First-principles data

[PBE+U] K₂NaCoF₆ in F4̄3m (remark: doubtful): density of states within about 0.4 eV of the Fermi level = 0.383 states/eV per atom, spin polarisation near the Fermi level = -100 %
[PET-OMat-S (machine-learned potential)] Ta2V3Mn in R-3m, Fe substituting for V, 1 in 12: substitution energy = -0.11 eV
[DFT-HSE06] InGaSe₂ in P3̄m1, freestanding sheet, 1-layer: calculated smallest direct gap = 2.572 eV
[DFT-PBEsol] MgZnO₂, film, in (110) orientation,, t_film ≈ 8 Å, surface ∥ parent {100}_cubic, outermost Zn → Hg: mean distance to the nearest neighbour = 2.088 Å, height between the outermost atoms = 7.889 Å, distance from a replaced site to the nearest atom of the rest of the film = 2.174 Å